Q: What does r2SCAN meta-GGA give for Ni5Al3 (P3m1)?
A: The C13 is 96.94 GPa, the C33 is 319.2 GPa, the C44 is 56.73 GPa, the largest local spin magnetic moment μ_spin is 0.852 μB, the VRH Poisson's ratio is 0.324 and the longitudinal wave velocity of the polycrystalline aggregate is 6.126 km/s.

Q: What does DFT (PBEsol) give for Ru2NiSn (P4/mmm)?
A: The C13 is 201.1 GPa, the C33 is 304.0 GPa, the C44 is 169.8 GPa, the VRH Poisson's ratio is 0.302, the longitudinal wave velocity of the polycrystalline aggregate is 5.804 km/s and the transverse elastic wave velocity in the polycrystal is 3.091 km/s.

Q: What does DFT (PBEsol) give for Hf2Co2Pt (P4/mbm)?
A: The C13 is 177.1 GPa, the C33 is 206.6 GPa, the C44 is 84.26 GPa, the largest local spin magnetic moment μ_spin is 0.319 μB, the VRH Poisson's ratio is 0.371 and the longitudinal wave velocity of the polycrystalline aggregate is 4.254 km/s.

Q: What does DFT (PBEsol) give for Ba2BiI (R-3m)?
A: The C13 is 15.67 GPa, the C33 is 25.33 GPa, the C44 is 15.97 GPa, the VRH Poisson's ratio is 0.263, the longitudinal wave velocity of the polycrystalline aggregate is 2.577 km/s and the transverse elastic wave velocity in the polycrystal is 1.462 km/s.

Q: What does DFT-LDA give for AlPSiS (P3m1)?
A: The C13 is 13.47 GPa, the C33 is 30.00 GPa, the C44 is 8.30 GPa and the VRH Poisson's ratio is 0.246.

Q: What does DFT (PBEsol) give for MnPd2Pt9 (P4/mmm)?
A: The C13 is 218.2 GPa, the C33 is 339.6 GPa, the C44 is 102.9 GPa, the largest local spin magnetic moment μ_spin is 3.699 μB, the VRH Poisson's ratio is 0.356 and the longitudinal wave velocity of the polycrystalline aggregate is 4.423 km/s.

Task: estimate the r2SCAN meta-GGA result for RbSbTe2 (R3m).
Answer: C13 17.99 GPa, C33 49.24 GPa, C44 16.81 GPa, VRH Poisson's ratio 0.266, longitudinal wave velocity of the polycrystalline aggregate 3.091 km/s and transverse elastic wave velocity in the polycrystal 1.744 km/s

Task: estimate the HSE06 hybrid DFT result for Cs2USe4 (I4/mmm).
Answer: C13 7.18 GPa, C33 27.67 GPa, C44 3.52 GPa and VRH Poisson's ratio 0.296

Task: estimate the r2SCAN meta-GGA result for Al5MoRh4 (P4/mmm).
Answer: C13 154.7 GPa, C33 301.1 GPa, C44 125.8 GPa, largest local spin magnetic moment μ_spin 0.671 μB, VRH Poisson's ratio 0.289 and longitudinal wave velocity of the polycrystalline aggregate 6.586 km/s

Q: What does r2SCAN meta-GGA give for Li2SiSO6 (R3)?
A: The C13 is 12.81 GPa, the C33 is 154.3 GPa, the C44 is 28.33 GPa and the VRH Poisson's ratio is 0.251.

Q: What does r2SCAN meta-GGA give for In4Ga2P3As3 (P-4m2)?
A: The C13 is 51.15 GPa, the C33 is 103.3 GPa, the C44 is 46.59 GPa, the VRH Poisson's ratio is 0.271, the hardness (Vickers, empirical estimate) is 5.533 GPa and the longitudinal wave velocity of the polycrystalline aggregate is 4.805 km/s.

Task: estimate the DFT (PBEsol) result for Ti3MoRu3Co (P4mm).
Answer: C13 197.4 GPa, C33 332.0 GPa, C44 97.28 GPa, largest local spin magnetic moment μ_spin 1.272 μB, VRH Poisson's ratio 0.325 and longitudinal wave velocity of the polycrystalline aggregate 6.269 km/s

Task: estimate the DFT (PBEsol) result for Zr2FeIn3 (P63/mmc) (remark: not the ground state).
Answer: C13 65.47 GPa, C33 192.7 GPa, C44 64.20 GPa, VRH Poisson's ratio 0.261, longitudinal wave velocity of the polycrystalline aggregate 4.752 km/s and transverse elastic wave velocity in the polycrystal 2.702 km/s

Q: What does DFT (PBEsol) give for Cs2IrF6 (P-3m1)?
A: The C13 is 13.72 GPa, the C33 is 26.57 GPa, the C44 is 8.44 GPa, the largest local spin magnetic moment μ_spin is 0.555 μB, the VRH Poisson's ratio is 0.314 and the longitudinal wave velocity of the polycrystalline aggregate is 2.450 km/s.

Q: What does r2SCAN meta-GGA give for Sr2MgS3 (P-3m1)?
A: The C13 is 37.56 GPa, the C33 is 107.7 GPa, the C44 is 41.03 GPa, the VRH Poisson's ratio is 0.263, the longitudinal wave velocity of the polycrystalline aggregate is 5.516 km/s and the transverse elastic wave velocity in the polycrystal is 3.128 km/s.

Task: estimate the SG4 result for Hg2SiTe4 (I-42m).
Answer: C13 20.75 GPa, C33 30.39 GPa, C44 19.28 GPa, VRH Poisson's ratio 0.284, longitudinal wave velocity of the polycrystalline aggregate 2.450 km/s and transverse elastic wave velocity in the polycrystal 1.345 km/s

Q: What does DFT (PBEsol) give for BeCdSiO4 (I-4)?
A: The C13 is 88.15 GPa, the C33 is 119.0 GPa, the C44 is 63.53 GPa, the VRH Poisson's ratio is 0.300, the longitudinal wave velocity of the polycrystalline aggregate is 6.457 km/s and the transverse elastic wave velocity in the polycrystal is 3.450 km/s.

Task: estimate the r2SCAN meta-GGA result for Nb2Co4Al3 (P-3m1).
Answer: C13 98.87 GPa, C33 354.0 GPa, C44 71.01 GPa, largest local spin magnetic moment μ_spin 1.476 μB, VRH Poisson's ratio 0.290 and longitudinal wave velocity of the polycrystalline aggregate 6.484 km/s

Task: estimate the DFT (PBEsol) result for ZnAu (P4/mmm) (on the lattice of TaAu).
Answer: C13 65.77 GPa, C33 79.42 GPa, C44 9.71 GPa, VRH Poisson's ratio 0.428, longitudinal wave velocity of the polycrystalline aggregate 2.697 km/s and transverse elastic wave velocity in the polycrystal 0.957 km/s

Q: What does rVV10 give for VMoS3Se (P3m1)?
A: The C13 is 13.72 GPa, the C33 is 55.45 GPa, the C44 is 10.98 GPa, the largest local spin magnetic moment μ_spin is 0.808 μB and the VRH Poisson's ratio is 0.262.

Q: What does r2SCAN meta-GGA give for K2HgSiSe4 (I-42m)?
A: The C13 is 10.34 GPa, the C33 is 76.79 GPa, the C44 is 8.39 GPa, the VRH Poisson's ratio is 0.285, the longitudinal wave velocity of the polycrystalline aggregate is 2.969 km/s and the transverse elastic wave velocity in the polycrystal is 1.627 km/s.

Q: What does rVV10 give for CBrN (R3m)?
A: The C13 is 2.15 GPa, the C33 is 104.4 GPa, the C44 is 2.54 GPa and the VRH Poisson's ratio is 0.287.

Task: estimate the DFT-LDA result for Mn2FeSi (I4/mmm).
Answer: C13 206.2 GPa, C33 389.2 GPa, C44 164.8 GPa, largest local spin magnetic moment μ_spin 2.047 μB, magnetocrystalline anisotropy energy (positive for an easy axis) -0.021 meV/atom and K_u -0.322 MJ/m³

Q: What does DFT (PBEsol) give for TiGeO4 (I4_1/amd) (on the lattice of ZrGeO4)?
A: The C13 is 99.44 GPa, the C33 is 338.2 GPa, the C44 is 37.71 GPa, the VRH Poisson's ratio is 0.295 and the longitudinal wave velocity of the polycrystalline aggregate is 6.309 km/s.

Task: estimate the r2SCAN meta-GGA result for Mn2PtNiN (P4/mmm) (at 10 GPa).
Answer: C13 158.9 GPa, C33 458.7 GPa, C44 95.56 GPa, largest local spin magnetic moment μ_spin 3.375 μB, VRH Poisson's ratio 0.293 and longitudinal wave velocity of the polycrystalline aggregate 5.887 km/s

Task: estimate the r2SCAN meta-GGA result for Ti2Ir2Co2ZnGa (P-4m2).
Answer: C13 177.2 GPa, C33 245.7 GPa, C44 119.8 GPa, largest local spin magnetic moment μ_spin 1.127 μB, VRH Poisson's ratio 0.338 and longitudinal wave velocity of the polycrystalline aggregate 5.122 km/s

Q: What does HISS give for TiPt2Al (P4/mmm)?
A: The C13 is 169.6 GPa, the C33 is 327.1 GPa, the C44 is 117.9 GPa, the VRH Poisson's ratio is 0.302, the longitudinal wave velocity of the polycrystalline aggregate is 5.153 km/s and the transverse elastic wave velocity in the polycrystal is 2.746 km/s.

Q: What does DFT (PBEsol) give for FeIr4Mg3 (P4/mmm)?
A: The C13 is 141.7 GPa, the C33 is 232.0 GPa, the C44 is 125.1 GPa, the largest local spin magnetic moment μ_spin is 2.736 μB, the VRH Poisson's ratio is 0.282 and the longitudinal wave velocity of the polycrystalline aggregate is 4.757 km/s.

Q: What does DFT (PBEsol) give for MoNi2Ga (P4/mmm)?
A: The C13 is 184.6 GPa, the C33 is 265.1 GPa, the C44 is 138.1 GPa, the VRH Poisson's ratio is 0.317, the longitudinal wave velocity of the polycrystalline aggregate is 5.938 km/s and the transverse elastic wave velocity in the polycrystal is 3.075 km/s.

Q: What does DFT (PBEsol) give for ScMn2Ga4 (I4/mmm)?
A: The C13 is 44.45 GPa, the C33 is 267.1 GPa, the C44 is 46.83 GPa, the largest local spin magnetic moment μ_spin is 2.108 μB, the VRH Poisson's ratio is 0.261 and the longitudinal wave velocity of the polycrystalline aggregate is 5.395 km/s.

Task: estimate the DFT (PBEsol) result for HfFeBC (P4/nmm) (remark: not the ground state).
Answer: C13 126.9 GPa, C33 491.8 GPa, C44 116.8 GPa, largest local spin magnetic moment μ_spin 1.375 μB, magnetocrystalline anisotropy energy (positive for an easy axis) 0.046 meV/atom and K_u 0.721 MJ/m³

Q: What does r²SCAN+D3(BJ) give for Nb3VTe8 (P-6m2)?
A: The C13 is 17.19 GPa, the C33 is 37.94 GPa, the C44 is 16.15 GPa, the largest local spin magnetic moment μ_spin is 1.483 μB and the VRH Poisson's ratio is 0.240.